Simulation summary

Calculations on the reaction SiH3Cl* → SiH2Cl* + H* on Si-terminated NbSi2(10-12) precovered with 3.9 N(CH3)2 per nm² (1.53 nm² cell) with r²SCAN+rVV10//rev-vdW-DF2 (remark: not checked against measurements; an adsorbed state may be short-lived) yield a reaction energy (each species adsorbed separately) of -0.97 eV.
With ωB97M-V//ωB97X-D3(BJ), we obtain for the gas-phase dissociation Nb(SiMe3)Cl4 → NbCl4 + SiMe3 (remark: not checked against measurements) a bond dissociation energy at 0 K of 1.62 eV.
Calculations on the reaction SiHBr2* → SiHBr* + Br* on W(110) with RPBE//rev-vdW-DF2 yield an activation barrier from the adsorbed reactant of 0.01 eV.
Calculations on an O atom (bonded to 2 In, 1 Ga and 1 Zn; 2.79 Å from the defect) at an O vacancy (charge +2; the missing O was bonded to 1 In and 2 Zn; nearest metals Zn at 2.0 Å, In at 2.2 Å, Zn at 2.4 Å, Ga at 2.7 Å and Ga at 2.7 Å) in non-crystalline InGaZnO4 with r²SCAN (remark: such values missed their lab check; a learned potential made the glass) yield a quadrupole coupling C_Q of ¹⁷O of -1.65 MHz and a field-gradient asymmetry η of 0.69.
With r²SCAN with HSE06 band edges, we obtain for Ba substituting for Ga in zinc-blende gallium phosphide (remark: such peaks were too low in GaN; this method missed its lab check on levels) an emission peak if radiative (electron capture at charge 0) of 0.87 eV.
With HSE06, we obtain for Ca on Zr's site next to Ge on Zr's site in monoclinic ZrO2 (P21/c) (in its lowest form at each charge) (remark: the pair may not be bound; not checked against measurements) a lowest principal value of the elastic dipole (positive if it expands the crystal) (charge -4, Fermi level at the valence band top) of 11.5 eV, a middle principal value of the elastic dipole (positive if it expands the crystal) (charge -4, Fermi level at the valence band top) of 21.3 eV and a highest principal value of the elastic dipole (positive if it expands the crystal) (charge -4, Fermi level at the valence band top) of 35.5 eV.
With r²SCAN ΔSCF, we obtain for Ca substituting for Si in 4H-silicon carbide (4H polytype, charge -2, on the Si site with 4 C at 1.88 to 1.89 Å, atom: C with 3 Si at 1.79 to 1.80 Å and 1 Ca at 2.24 Å, 2.2 Å from the defect) (remark: such values missed their lab check) a core-level C 1s binding-energy shift (relative to the same site in the perfect crystal) of -2.26 eV, a core-level C 1s binding-energy shift (relative to the mean over C's sites in the perfect crystal) of -2.29 eV, an initial-state part of the C 1s shift (relative to the same site in the perfect crystal) of -2.22 eV and a final-state (screening) part of the C 1s shift (relative to the same site in the perfect crystal) of -0.04 eV.
With RPBE on r²SCAN geometries, we obtain for vacancy-mediated migration of Sb in TaC (tantalum carbide) (Fm-3m) (substituting for Ta, as a complex with a vacant Ta site) (remark: the same calculation in r2SCAN missed its lab check) an activation energy of diffusion at a fixed vacancy concentration of 4.88 eV.
Calculations on the ligand transfer F* + B(CH3)3 → CH3* + BF(CH3)2, which hands CH3 to the added Al atom (originally bonded to 5 F) on α-AlF3(01-12) with one added AlF3 unit (1.92 nm² cell) with RPBE//r²SCAN+rVV10 (remark: r2SCAN+rVV10 missed its lab check on barriers; a higher saddle may lie on the way; the saddle covers only a later part of the step; the saddle covers only part of the step) yield a reverse barrier (from the adsorbed products) of 0.54 eV.
Calculations on an In atom (bonded to 5 O at 2.08 to 2.18 Å) in amorphous In-Zn oxide (In:Zn = 1:1) (defect-free, quenched sample 6) with r²SCAN (remark: such values missed their lab check, which had only other elements; a learned potential made the glass) yield a quadrupole coupling C_Q of ¹¹⁵In of 284 MHz and a field-gradient asymmetry η of 0.43.
Calculations on a Zn atom (bonded to 4 O; 3.74 Å from the defect) at an O vacancy with one H 2.7 Å away (charge -1; as H on metal; the missing O was bonded to 1 In, 1 Ga and 1 Zn; the metals nearest to the vacant site are Ga at 1.6 Å, Zn at 1.7 Å, In at 2.3 Å, Zn at 3.2 Å and Zn at 3.7 Å) in amorphous In-Ga-Zn oxide (In:Ga:Zn = 5:1:6) with HSE06 on r²SCAN geometries (remark: such values missed their lab check; a learned potential made the glass; it may ionize in a larger cell; metals trap two of the electrons, and in HSE06 such forms are almost never as stable as charge +1) yield a quadrupole coupling C_Q of ⁶⁷Zn of 29.0 MHz.
Calculations on the aqueous cleavage of the Si-Si bond of SiH(SiH3)(OH)-SiH3 (a cluster model of silicon) by NH2O⁻ (3 further explicit waters, etchant at 1 mol/L, associative path) with ωB97M-V/C-PCM//B3LYP-D4 (remark: this method missed its lab check) yield a Gibbs energy barrier at 25 °C (largest rise from the reactants or any minimum reached first) of 33.4 kJ/mol and a log10 of the Eyring rate per bond in s⁻¹ (25 °C, 1 mol/L of etchant) of 6.9.
Calculations on Be substituting for Sc in ordered Sc0.125Al0.875N (Cm) (chemically ordered alloy) with DD-RSH-CAM (remark: a further charge may be stable; this method missed its lab check) yield a highest stable charge of 0.00 e.
With r²SCAN on HSE06 geometries, we obtain for W substituting for Hf neighboring Mg substituting for Hf in baddeleyite-type hafnium oxide (charge +1, spin 1/2, about C1 symmetry, nucleus: O with 3 Hf at 2.03 to 2.14 Å, 2.79 Å from the atom with the most spin) (remark: this charge is never the stable one) a quadrupole coupling eQVzz/h of ¹⁷O of -1.25 MHz and a net spin on the atom (in its Voronoi cell) of 0.051 electrons.
With r²SCAN on r²SCAN+rVV10 geometries, we obtain for a Br atom (bonded to Si, and to Rh of the surface; one of 3 alike) of intact adsorbed SiBr4 on pristine Rh(111) (surface coverage 1.01 nm⁻²) (remark: at best metastable, as a reacted form is lower) a Bader charge of Br (ground state) of -0.57 e, a Bader charge of Br (with the core hole, counting its charge) of -0.07 e and an adsorbate's gain of Bader electrons with the core hole (which overstates the charge transfer) of 0.75.
Calculations on the (210) surface of LiF (lithium fluoride) (Fm-3m) (16.1 Å slab, cut between atomic planes 0.89 Å apart, with Li and F outermost on both sides, reconstructed in a cell of 3.99 × 8.92 Å, for the outermost F atom) with r²SCAN yield a Bader charge of -0.92 e and a shortest F-Li distance of 1.919 Å.
With r²SCAN+rVV10 on rescaled r²SCAN geometries, we obtain for a P interstitial defect in AuAl2 (purple plague) (Fm-3m) (P_Au plus the kicked-out Au atom, p_P2 = 1 bar, competing compounds not considered) (remark: not checked against measurements; the lowest interstitial has a host atom off its site, which may take a high barrier to reach; in the undisturbed crystal it would dissolve less, bind to vacancies more strongly and perhaps move faster) a log10 of the solubility in P atoms per host atom (100 °C) of -11.2, a log10 of the solubility in P atoms per host atom (400 °C) of -7.9 and a log10 of the solubility in P atoms per host atom (800 °C) of -6.3.
Calculations on SiMe3(NHSiMe3) adsorbed on bare bixbyite In2O3(111) (coverage 0.56 per nm², reacted: split into Si2C5H16N (on O) and CH3 (on O), 1 Si-C bond opened) with rev-vdW-DF2//r²SCAN+rVV10 (remark: not checked against measurements; electrons probably enter the slab's conduction band, so it's sensitive to the cell and method; other products may be lower) yield a reactive adsorption energy from the gas (negative if exothermic) of -2.42 eV.
With r²SCAN, we obtain for Ir substituting for Ga in CuAu-ordered Ga0.5Al0.5As (P-4m2) (chemically ordered alloy) (remark: the spin is unsure) a unpaired electrons (charge +2) of 0.0, a unpaired electrons (charge +1) of 1 and a local moment on the Ir atom (charge +1, in its PAW sphere) of 0.40 μB.
Calculations on the reaction Al(CH3CH(CH2)CH3)3Cl* + Cu* → Al(CH3CH(CH2)CH3)2Cl* + Cu(CH3CH(CH2)CH3)* on Al/Cu-terminated η2-CuAl(001) (axes b < c < a) with r²SCAN+rVV10//rev-vdW-DF2 (remark: the same calculation in rev-vdW-DF2 missed its lab check; only an estimate, as no saddle converged) yield an activation barrier from the separately adsorbed reactants of 0.57 eV.
Calculations on the ligand transfer F* + Ga(NMe2)3 → NMe2* + GaF(NMe2)2, which hands NMe2 to a top Al atom (originally bonded to 2 O and 2 F) on α-Al2O3(0001) slab with a fluorinated surface holding 10.2 F per nm² (cell area 1.37 nm²) with rev-vdW-DF2//r²SCAN+rVV10 (remark: r2SCAN+rVV10 missed its lab check on barriers; a higher saddle may lie on the way; a lower path may exist; the saddle may be that of another motion; the starting site has a lower form) yield an activation barrier (from the adsorbed state) of 1.46 eV, a transition-state energy (relative to the separated reactants) of -0.45 eV, a reverse barrier (from the adsorbed products) of 1.07 eV and an overall barrier (largest rise from any state to a later one, desorption included) of 1.97 eV.
Calculations on the gas-phase reaction HfCl3(OiPr) → HfHCl3 + Me2CO with transition-state theory on r²SCAN-D4//ωB97M-V (remark: not checked against measurements; the saddle lies below the separated products) yield a log10 of the high-pressure rate constant in s⁻¹ (400 °C) of -1.6.
Calculations on initially bare tetragonal SrTiO3(001), TiO2-ended, after adsorbing 7.4 HCl per nm² (1.21 nm² cell) with HSE06//r²SCAN+rVV10 (remark: a rebuilt layer, which a real surface needn't reach) yield a highest occupied level of the slab's upper half (relative to vacuum) of -7.87 eV and a lowest unoccupied level of the slab's upper half (relative to vacuum) of -4.43 eV.
With DD-PBE0 on HSE06 geometries, we obtain for Co on Sn's site in rutile SnO2 (P42/mnm) (charge -1, spin 2, about D2h symmetry, nucleus: O with 1 Co at 2.01 Å and 2 Sn at 2.05 Å, 2.01 Å from the atom with the most spin, mean of 2 alike) an isotropic ¹⁷O hyperfine coupling a of -18.4 MHz, an axial ¹⁷O hyperfine coupling b (A∥ = a + 2b) of -3.33 MHz, a quadrupole coupling eQVzz/h of ¹⁷O of 6.34 MHz and a net spin on the atom (in its Voronoi cell) of 0.122 electrons.
With r²SCAN ΔSCF on HSE06 geometries, we obtain for a Si atom (bonded to 3 Si at 2.33 to 2.38 Å; 2.3 Å from the defect's centre; 2.6 Å into the Si from the interface) at interstitial H (charge -1; 1.0 Å into the Si from the interface) in a stack of Si3N4 on (001)-oriented Si (remark: atoms' shifts narrowly missed their lab check; one small model of the interface; the frozen core made Si's shifts 12% too large in test molecules) a core-level Si 2p binding-energy shift (relative to the same atom without the defect) of -0.88 eV.
With RPBE on r²SCAN+rVV10 geometries, we obtain for a shorted capacitor of tetragonal (P4mm) KNbO3 (001) between Ni-ended NiAl(001) electrodes (16 cation planes thick, ending in NbO2 below and KO above, CsCl-type NiAl strained to fit the film, abrupt single-domain model, polarized toward the top interface, reached by spontaneous reversal from the opposite polarity) (remark: the same calculation in HSE06 missed its lab check; sensitive to the k-mesh; carriers spilled into the film in r2SCAN+rVV10, so barriers and fields reflect a pinned band edge, not the interface) an electron barrier (interface that the polarization points away from) of -0.05 eV, an electron barrier (interface that the polarization points toward) of -0.16 eV, a hole barrier (interface that the polarization points away from) of 1.69 eV and a hole barrier (interface that the polarization points toward) of 1.81 eV.
With HSE06, we obtain for C on B's site next to O on N's site in BN (F-43m) (charge +1, spin 1/2, about C3v symmetry, nucleus: B with 4 N at 1.55 to 1.60 Å, 2.57 Å from the atom with the most spin, mean of 6 alike) (remark: in a test radical the isotropic part was over 25% off the all-electron value) an isotropic ¹¹B hyperfine coupling a of 5.73 MHz and an axial ¹¹B hyperfine coupling b (A∥ = a + 2b) of 1.39 MHz.
With harmonic transition-state theory on r²SCAN+rVV10//rev-vdW-DF2, we obtain for the surface reaction CH3N(CH)CH3_ads → CH3N(CH)CH2_ads + H_ads on RuAl(110), Al/Ru termination (remark: the same calculation in rev-vdW-DF2 missed its lab check on barriers; the slab's lower magnetic state isn't used) a log10 of the forward rate constant in s⁻¹ (200 °C) of 7.2, a log10 of the forward rate constant in s⁻¹ (300 °C) of 8.4, a log10 of the forward rate constant in s⁻¹ (400 °C) of 9.2 and a log10 of the backward rate constant in s⁻¹ (300 °C, per site at unit coverages) of 5.7.
Calculations on the Fd-3m silicon host with beryllium impurities at 3.12% occupancy of the Si site (1.5×10²¹ cm⁻³) (periodic dopants in the neutral charge state, lattice vectors of the r2SCAN-relaxed undoped host, spin-orbit effects omitted) with TASK on r²SCAN geometries (remark: the same calculation in HSE06 missed its lab check) yield a calculated change in the band gap on doping (between the host-like band edges) of -0.166 eV.
Calculations on a surface O atom (bonded to Si, and to Si of the adsorbate; 0.7 Å above the adsorbate-free surface's top heavy atom) beside the adsorbed product of the step SiMe3(NMe2) → SiMe3* + NMe2* on bare α-quartz SiO2(0001), closed by siloxane bridges (coverage 0.70 per nm²) with r²SCAN on r²SCAN+rVV10 geometries (remark: the product may have lower forms) yield a Bader charge of O (ground state) of -1.61 e and a Bader charge of O (with the core hole, counting its charge) of -0.91 e.
Calculations on Rh substituting for Ba in tetragonal barium titanate (P4mm) with G0W0 from r²SCAN + r²SCAN relaxation energies (remark: the perfect host is probably unstable at 0 K; less sure for a partly filled d or f shell; the host's gap is unsure; not converged with the cell's size; not checked against measurements) yield a transition level above valence band (+3/+2) of 0.36 eV and a transition level above valence band (+1/0) of 2.10 eV.
Calculations on GaSb (F-43m) with O on 1.56% of the Sb sites (2.7×10²⁰ cm⁻³) (periodic array of neutral dopants, at the undoped r2SCAN+rVV10 lattice, site symmetry 3m, no spin-orbit coupling) with LAK on r²SCAN geometries (remark: not checked against measurements; another form is close in energy, and other methods may prefer it) yield a shift of the valence band edge on doping (aligned at the host's cores) of -0.047 eV, a spectral weight kept by the valence band edge of 92 % and a share of the valence band edge on O of 0.4 %.